First-principles data

Within ωB97M-V//r2SCAN+rVV10, the etch reaction ScF3(s) + 2 CF3COOH(g) → ScF(CF3COO)2(g) + 2 HF(g) of bulk ScF3 (space group Pm-3m) (remark: only r2SCAN+rVV10 has a lab check's verdict) is found to have an overall reaction energy, normalised to the number of atoms removed of 3.33 eV. The reaction Zn* + 2 F* + 2 PMe3(g) → Zn vacancy + ZnF2(PMe3)2(g) at a top Zn atom (originally bonded to 5 F) on ZnF2(110) (1.65 nm² surface cell) was studied in HSE06-D3(BJ)//r2SCAN+rVV10 (remark: not checked against measurements), where its overall reaction energy, normalised to the number of atoms removed equals 1.63 eV.